First-principles data

Compound; Symmetry; System; Functional; Result
MnPd5(0001) surface; No. 189; -; r2SCAN; "adsorption energy of H by r2SCAN -0.63 eV; adsorption energy of O by r2SCAN 0.64 eV; adsorption energy of H less that of O by r2SCAN -1.27 eV"
Fe2P-type Pt2Ge(11-21) surface; -; -; r2SCAN; adsorption energy of H by r2SCAN -0.60 eV
ThSi2-type YSi2; I41/amd; (112) surface, slab: large; r2SCAN; adsorption energy of H by r2SCAN -0.018 eV
Y3NiRh(100) surface; No. 11; slab: large; r2SCAN; adsorption energy of H by r2SCAN -0.86 eV
Pd7Au5; No. 12; slab: large; r2SCAN; "adsorption energy of H by r2SCAN -0.72 eV; adsorption energy of OOH by r2SCAN 3.648 eV; adsorption energy of H less that of OOH by r2SCAN -4.37 eV"
Y2AuS(010) surface; No. 63; -; r2SCAN; "adsorption energy of H by r2SCAN 0.06 eV; adsorption energy of S by r2SCAN -1.61 eV; adsorption energy of H less that of S by r2SCAN 1.67 eV"
FeNiCuGe2(112) surface; No. 51; -; r2SCAN; adsorption energy of H by r2SCAN 0.01 eV
Fe4CoAl2(11-20) surface; No. 166; -; r2SCAN; "adsorption energy of H by r2SCAN -0.767 eV; adsorption energy of CO by r2SCAN -1.86 eV; adsorption energy of H less that of CO by r2SCAN 1.10 eV"
Cr2Mn3Ga(110) surface; No. 123; slab: large; r2SCAN; adsorption energy of H by r2SCAN -0.559 eV
L12 TmPt3(111) surface; -; -; r2SCAN; "adsorption energy of H by r2SCAN -0.82 eV; adsorption energy of CO by r2SCAN -2.172 eV; adsorption energy of H less that of CO by r2SCAN 1.35 eV"
Ca3Pd2AsP2(001) surface; No. 63; -; r2SCAN; "adsorption energy of H by r2SCAN -0.57 eV; adsorption energy of CO by r2SCAN -1.52 eV; adsorption energy of H less that of CO by r2SCAN 0.95 eV"
CeRhIn(11-21) surface; No. 189; slab: large; r2SCAN; adsorption energy of H by r2SCAN -0.411 eV
NaCl-type HfC(100) surface; -; -; r2SCAN; adsorption energy of H by r2SCAN -0.52 eV
Mn5Co24(110) surface; No. 217; -; r2SCAN; "adsorption energy of H by r2SCAN -0.72 eV; adsorption energy of S by r2SCAN -2.32 eV; adsorption energy of H less that of S by r2SCAN 1.60 eV"
Zr2NbC2; C2/m; (131) surface; r2SCAN; "adsorption energy of H by r2SCAN -0.99 eV; adsorption energy of OH by r2SCAN -2.413 eV; adsorption energy of H less that of OH by r2SCAN 1.42 eV"
Mn5Al; Cmmm; (010) surface; r2SCAN; "adsorption energy of H by r2SCAN -0.46 eV; adsorption energy of N by r2SCAN -1.99 eV; adsorption energy of H less that of N by r2SCAN 1.53 eV"